{"formula": "polar orthorhombic (Pca21) ZrO2 with Zn on 3.12% of the cation sites and compensating vacancies on 1.56% of the O sites", "case": "clamped to the polar phase's (001) plane at 0% biaxial strain, in its own lowest orientation, one quasi-random Zr31ZnO63 cell", "xc": "r2SCAN+rVV10", "effective coordination number around Zn": 5.0, "mean bond length of zinc atoms [Å]": 2.084, "effective coordination number around Zr": 6.7, "mean bond length of zirconium atoms [Å]": 2.142, "effective coordination number around O": 3.4, "mean bond length of oxygen atoms [Å]": 2.140}
{"formula": "Zn-doped tetragonal (P42/nmc) Hf0.5Zr0.5O2 with Zn on 3.12% of cation sites and compensating vacancies on 1.56% of O sites", "case": "lattice-matched to the polar phase's (111) plane under +2% biaxial strain, own minimum-energy orientation, cation disorder from a single Zr16Hf15ZnO63 SQS", "xc": "r2SCAN+rVV10", "remark": "the tetragonal cell is distorted, and is tetragonal only on average", "effective coordination number around Zn": 3.6, "mean bond length of zinc atoms [Å]": 1.967, "effective coordination number around Hf": 6.5, "mean bond length of hafnium atoms [Å]": 2.127, "effective coordination number around Zr": 6.4, "mean bond length of zirconium atoms [Å]": 2.144}
{"formula": "B1-phase ZnS with Mg occupying 41.7% of cation sites", "case": "relaxed lattice parameters and positions (zero stress), one Zn28Mg20S48 SQS, no configurational averaging", "xc": "r2SCAN+rVV10", "effective coordination number around Zn": 6.0, "mean bond length of zinc atoms [Å]": 2.537, "effective coordination number around Mg": 6.0, "mean bond length of magnesium atoms [Å]": 2.575, "effective coordination number around S": 6.0, "mean bond length of sulfur atoms [Å]": 2.552}